DFT results

Q: What does PBEsol ΔSCF on r2SCAN geometries give for the (N_{Se} + V_{Se}) complex in 2H-tungsten diselenide (2H polytype, at the measured lattice, charge +1, atom: W with 1 N at 1.95 Å and 4 Se at 2.50 to 2.51 Å, 1.9 Å from the defect) (remark: such values missed their lab check, which had only other elements; less sure, as charge may have moved towards the hole)?
A: The core-level W 4f binding-energy shift (relative to the perfect crystal) is 0.60 eV.

Q: What does r2SCAN + Landauer transport give for Ta at the Σ7 (21-30)[0001] symmetric tilt grain boundary in hcp Ru (substituting for Ru, 3.28 solute atoms per nm²) (remark: this method missed its lab check on pure metals' clean boundaries; may not be converged)?
A: The specific resistance added to the clean boundary's is 0.094 fΩ m², the specific resistance is 0.670 fΩ m², the mean electron reflection probability is 49.5 % and the Landauer conductance per area is 0.7391 ×10¹⁵ S/m².

Task: estimate the r2SCAN-D4//ωB97X-D3(BJ) result for e + TeO2 → O + TeO+ + 2e (dissociative ionization, gas phase) (remark: not checked against measurements).
Answer: thermochemical threshold energy at 0 K 13.22 eV

Task: estimate the r2SCAN+rVV10 result for a freestanding (-201)-oriented film of θ-phase Al2O3 (C2/m, 8 cation layers thick) (hkl relative to a 11.8 Å × 2.9 Å × 5.6 Å cell, unpassivated) (remark: not checked against measurements).
Answer: mean bond length of O bound to 3 cations (at the surface) 1.80 Å and mean Bader charge of O bound to 3 cations (at the surface) -1.65 e

Q: What does optB88-vdW//rev-vdW-DF2 give for the reaction Co(EtCp)2(g) + 5 H2(g) → Co(s) + 7 C2H4(g) (remark: this method missed its lab check, putting depositions too far uphill)?
A: The electronic reaction energy is 1.72 eV, the reaction free energy with each gas at 1 bar (200 °C) is 0.57 eV, the reaction free energy with each gas at 1 bar (300 °C) is 0.22 eV and the reaction free energy with each gas at 1 bar (400 °C) is -0.10 eV.

Task: estimate the PW6B95-D3(BJ)//ωB97X-D3(BJ) result for the gas-phase ligand exchange MoO2(acac)2 + Si2H6 → MoH(O)2(acac) + CH3C(O)CHC(CH3)OSiH2SiH3 (acac: acetylacetonate) (remark: not checked against measurements; part of the path wasn't followed, so the barrier may be higher).
Answer: activation enthalpy at 298 K (from separated reactants, singlet path) 120.1 kJ/mol

Q: What does r2SCAN-D4//ωB97X-D3(BJ) give for the gas-phase dissociation Zn(NHtBu) → Zn + NHtBu (remark: not checked against measurements)?
A: The bond dissociation energy at 0 K is 0.86 eV.

Task: estimate the r2SCAN+rVV10 result for TiF4 on amorphous SiO2 with 4.1 OH/nm² (adsorbed without dissociation, 0.69/nm²) (remark: this method missed its lab check; one small patch, and a learned potential made the glass; the surface is metastable, as it has a lower form).
Answer: adsorption energy (negative if bound) -1.15 eV

Task: estimate the r2SCAN-D4//ωB97X-D3(BJ) result for the gas-phase dissociative ionization e⁻ + Ru(cod)(CO) → Ru(cod) + CO⁺ + 2 e⁻ (cod: 1,5-cyclooctadiene) (remark: not checked against measurements).
Answer: thermochemical threshold energy at 0 K 15.88 eV

Q: What does binary-encounter-Bethe (BEB) theory on Hartree-Fock orbitals with an ωB97M-V threshold give for gaseous GaBr3(CO) (name: tribromo(carbonyl)gallium) (remark: not checked against measurements)?
A: The total electron-impact ionization cross section at 12 eV is 0.360 Å², the total electron-impact ionization cross section at 15 eV is 2.80 Å², the total electron-impact ionization cross section at 20 eV is 6.71 Å², the total electron-impact ionization cross section at 30 eV is 11.7 Å², the total electron-impact ionization cross section at 50 eV is 15.6 Å² and the total electron-impact ionization cross section at 70 eV is 16.2 Å².

Task: estimate the ωB97M-V//PBE0-D3(BJ) result for the gas-phase reaction SbH2Me → SbH + CH4 (remark: not checked against measurements; the products need a change of spin).
Answer: activation enthalpy at 298 K (one step) 185.7 kJ/mol, Gibbs energy of activation at 298 K and 1 bar (one step) 184 kJ/mol, Gibbs energy of activation at 500 K and 1 bar (one step) 183 kJ/mol and Gibbs energy of activation at 700 K and 1 bar (one step) 183 kJ/mol

Task: estimate the r2SCAN-D4//PBE0-D3(BJ) result for the gas-phase reaction IrCp(CO)(PH3) → IrCp(CO) + PH3 (remark: not checked against measurements; a ground state's spin is unsure).
Answer: bond dissociation enthalpy at 298 K 238.0 kJ/mol

Q: What does PBE0-D3(BJ)/SMD//B3LYP-D4 give for the aqueous oxidation of the Ge-Si bond of Ge(SiH3)(OH)2-SiH3 (a cluster model of SiGe) by peracetic acid (3 further explicit waters, etchant at 1 mol/L, multistep oxidation) (remark: this method missed its lab check)?
A: The Gibbs energy of the product complex relative to the separated reactants (25 °C) is -427.3 kJ/mol.

Task: estimate the r2SCAN+rVV10 result for N adatom on H-terminated Si(111) (one H per top-layer Si atom) (adsorbate surface density 0.87 × 10¹⁸ m⁻²) (remark: at best metastable, as a reacted form is lower in r2SCAN+rVV10; a bond of the surface opens).
Answer: deformation energy of the surface 3.61 eV, interaction energy of the deformed adsorbate and surface -7.61 eV, nonlocal dispersion term of the adsorption energy -0.10 eV, zero-point energy change on adsorption 0.11 eV and highest harmonic wavenumber of the adsorbate 933 cm-1

Q: What does rev-vdW-DF2//r2SCAN+rVV10 give for MoOCl4/H/Si0.5Ge0.5(100)-(2×1) with 1 ML H, i.e. one H per surface dimer atom (adsorbed without dissociation, 0.82/nm²) (remark: not checked against measurements; the gap nearly closes, so it's sensitive to the cell and method; one random arrangement of the alloy)?
A: The adsorption energy (negative if bound) is -0.85 eV.

Q: What does HSE06-D3(BJ)//r2SCAN+rVV10 give for the reaction Hf(NMe2)4 → HfC8H24N4(H2)* (in which the surface's O-H bond parts, with what it took from the surface in brackets; Hf(NMe2)4 = tetrakis(dimethylamido)hafnium) at a full inhibitor layer of (dimethylamino)trimethylsilane (bound by SiMe3(NMe2) + H* → SiC3H9* + C2H7N; 2.7 per nm²) on amorphous WO3 with 4.1 OH per nm² (a model of tungsten's native oxide) (1.46 nm² cell) (remark: not checked against measurements; a higher saddle may lie on the way; from a constrained structure, not a true saddle; one patch of a glass that a learned potential made)?
A: The transition-state energy (relative to the separated reactants) is 2.24 eV and the activation barrier (from the adsorbed state) is 3.00 eV.

Task: estimate the rev-vdW-DF2//r2SCAN+rVV10 result for B2H6 adsorbed on the fluorinated wurtzite ZnO(10-10) surface with a surface F density of 11.9 nm⁻² (coverage 0.75 per nm², reacted: 1 of its B on 1 O, 1 of its H on 1 Zn, rearranged, and in the adsorbate 1 B-H bond opened, and in the surface 1 Zn-O bond opened and 1 Zn-O bond formed) (remark: not checked against measurements; the surface is metastable, as it has a lower form; other products may be lower).
Answer: reactive adsorption energy from the gas (negative if exothermic) -0.20 eV

Task: estimate the LAK on r2SCAN geometries result for an O atom (bonded to 4 In; 2.60 Å from the defect) at an O vacancy holding one H (charge -1; as H on metal; the missing O was bonded to 4 In; nearest metals In at 1.9 Å, In at 2.0 Å, In at 2.3 Å, In at 2.3 Å and Ga at 3.5 Å) in amorphous 3:1:2 indium-gallium-zinc oxide (remark: such values missed their lab check; a learned potential made the glass; metals trap two of the electrons, and in HSE06 such forms are almost never as stable as charge +1; the sign means little, as η is near 1).
Answer: quadrupole coupling C_Q of ¹⁷O 1.73 MHz

Task: estimate the a collision-limit estimate on ωB97M(2)//PBE0-D3(BJ) with Lindemann falloff result for the gas-phase reaction SiI3CH2CHCH2 → CH2CHCH2 + SiI3 (remark: not checked against measurements).
Answer: log10 of an upper bound on the rate constant in s⁻¹ (300 °C, in 100 Pa of N2) -8.1

Task: estimate the PBEsol + Landauer transport result for the Σ11 (332)[1-10] symmetric tilt grain boundary in CsCl-type RuAl (remark: the same calculation in r2SCAN missed its lab check on pure metals' clean boundaries).
Answer: specific resistance 1.21 fΩ m², mean electron reflection probability 62.5 % and Landauer conductance per area 0.5175 ×10¹⁵ S/m²

Q: What does r2SCAN+rVV10 give for Ce-for-Hf substitution at the (100)-plane 180° ferroelectric domain wall in o-phase (Pca2_1) Hf0.5Zr0.5O2 (with the tetragonal pattern reversed and the polar layers in register, cations ordered in planes that alternate along c, charge 0, defect at (0, 0, 0) of the non-polar parent's cell, one defect per 51 Å² of wall) (remark: not checked against measurements)?
A: The size of its energy difference between the two domains is 0.000 eV.

Q: What does r2SCAN+rVV10 give for a freestanding (100)-oriented ZrO2 thin film 6 cation layers thick, cut from the ferroelectric orthorhombic Pca2_1 phase (polar c axis, 1 NH substituting for O per face in a 26 Å² surface cell) (remark: not checked against measurements; sensitive to the arrangement of H; the k-mesh can miss a band edge)?
A: The electron affinity (from the bulk band edge, mean of both faces) is 2.38 eV.

Q: What does scalar-relativistic MP2 give for a pair of neutral Si and Ti atoms in vacuum (lowest-energy state found, classical scattering from the repulsive branch, as a function of c.m. collision energy) (remark: not checked against measurements; less sure, as one determinant describes the pair poorly)?
A: The momentum-transfer cross section (at 100 eV) is 3.15 Å², the momentum-transfer cross section (at 300 eV) is 1.83 Å², the momentum-transfer cross section (at 1000 eV) is 0.807 Å² and the momentum-transfer cross section (at 3000 eV) is 0.359 Å².

Q: What does PBE0-D3(BJ) give for the gas-phase reaction GaMeCl2 → GaMeCl + Cl (remark: not checked against measurements)?
A: The bond dissociation enthalpy at 298 K is 420.9 kJ/mol and the reaction entropy at 298 K and 1 bar is 133 J/(mol K).

Q: What does r2SCAN-D4//PBE0-D3(BJ) give for the gas-phase reaction NbCl5(NMe3) → NbCl5 + NMe3 (remark: not checked against measurements)?
A: The bond dissociation enthalpy at 298 K is 82.8 kJ/mol.

Q: What does r2SCAN+rVV10 give for wurtzite AlN with Y on 50% of the cation sites (stress-free, one quasi-random Al24Y24N48 cell, uniform polarization reversal through the layered hexagonal structure) (remark: not checked against measurements)?
A: The switching barrier is 144.5 meV per formula unit and the energy of the reversed state relative to the start, with the dopants left in place is 13.6 meV per formula unit.

Q: What does r2SCAN+rVV10 give for R-stacked bilayer H-MoTe2 along the AbA BcB → AbA CaC sliding path (strain: -4% biaxial, stacking order: bottom → top, anions: uppercase) (remark: not checked against measurements)?
A: The energy of a shear domain wall (Frenkel-Kontorova model) is 0.883 eV/nm, the energy of a tensile domain wall (Frenkel-Kontorova model) is 1.396 eV/nm and the width of a tensile domain wall (Frenkel-Kontorova model) is 7.07 nm.

Task: estimate the HISS result for interstitial H in amorphous In-Ga-Zn oxide (In:Ga:Zn = 1:4:1) (remark: a learned potential made the glass; not checked against measurements; some of its traps are shallow in r2SCAN, and may ionise in a larger cell).
Answer: standard deviation over samples of the transition level (+1/-1, between each charge's most stable site) 0.15 eV

Task: estimate the r2SCAN-D4//ωB97X-D3(BJ) result for the gas-phase ion-pair formation e⁻ + BCl2(NMe3) → BCl(NMe3)⁺ + Cl⁻ + e⁻ (remark: not checked against measurements).
Answer: thermochemical threshold energy at 0 K 6.83 eV

Q: What does r²SCAN give for an O atom (bonded to 1 Ga and 2 Zn; 2.77 Å from the defect) at an O vacancy holding one H (charge -1; as H on metal; the missing O was bonded to 1 In, 1 Ga and 2 Zn; nearest metals Zn at 1.9 Å, Zn at 2.1 Å, In at 2.7 Å, Ga at 2.7 Å and Zn at 3.1 Å) in a-InGaZnO4 (remark: not checked against measurements; a learned potential made the glass; metals trap two of the electrons, and in HSE06 such forms are almost never as stable as charge +1; without the cell's charged background, about 0.2 eV higher per unit of positive charge; with the core hole its sign may differ)?
A: The initial-state O 1s binding-energy shift (relative to its element's mean in the defect-free film) is -0.78 eV and the initial-state O 1s binding-energy shift (relative to the same atom without the defect) is -0.06 eV.

Task: estimate the CCSD(T)//ωB97X-D3(BJ) result for the gas-phase dissociation ZrH2Cl2 → ZrHCl2 + H (remark: not checked against measurements).
Answer: bond dissociation energy at 0 K 3.00 eV

Q: What does RPBE give for sulfur atom replacing rhodium at the Σ3 [1-10](111) symmetric tilt grain boundary in RhAl of CsCl type (Γ = 1/0.61 atoms/nm²) (remark: not checked against measurements; a lower, rearranged form isn't counted; the fracture surfaces are metastable)?
A: The Rice-Wang change in the work of separation per solute atom (negative if embrittling) (solute at its most stable site on either fracture surface) is -2.82 eV.